Calculated properties

SevenNet-0 (machine-learned potential) run on FeCoPt (Imm2) finished: shear modulus (Hill average) = 46.59 GPa, Young's modulus (Hill average) = 128.1 GPa, Poisson's ratio (Hill average) = 0.375, longitudinal speed of sound in a polycrystal = 4.183 km/s, transverse speed of sound in a polycrystal = 1.871 km/s, elastic Debye temperature = 268.1 K